formula & case & method & remark & result \\
\hline
bare amorphous HfO$_{2}$ substrate & reaction Hf(OtBu)4 → Hf(OtBu)3* + OtBu* (Hf(OtBu)4 = tetrakis(tert-butoxo)hafnium), in-plane cell area 1.19 nm² & HSE06-D3(BJ)//r²SCAN+rVV10 & not checked against measurements; one patch of a glass that a learned potential made & reaction energy from the separated reactants to the adsorbed products -3.95 eV \\
pristine TiN(100) & reaction Mo(CO)6 → Mo(CO)5* + CO* at a full inhibitor layer of butanal (bound by butanal → C4H7O* + ½ H2; 5.6 per nm²), in-plane cell area 1.78 nm² & optB88-vdW//r²SCAN+rVV10 & not checked against measurements & reaction energy from the separated reactants to the adsorbed products 1.27 eV \\
amorphous SiO$_{2}$ (4.1 OH per nm²) after chemisorption of Mo(PhEt)2 as O-Mo(PhEt)(PhEt·H)* at O-H* sites, with no ligand released & reaction Mo(PhEt)(PhEt·H)* + H2 → MoH(PhEt)(PhEt·H)* + H* (with that H on an atom that held the fragment, and then MoC16H22 leaves to the gas), in-plane cell area 1.45 nm² & optB88-vdW//r²SCAN+rVV10 & not checked against measurements; one patch of a glass that a learned potential made; the precursor's own reaction is doubtful; the slab has a lower form & reaction energy from the separated reactants to the adsorbed products 0.01 eV; ΔE$_{rxn}$ (separated reactants → separated products) 1.66 eV; desorption energy E$_{des}$ of the gas-phase product 1.65 eV \\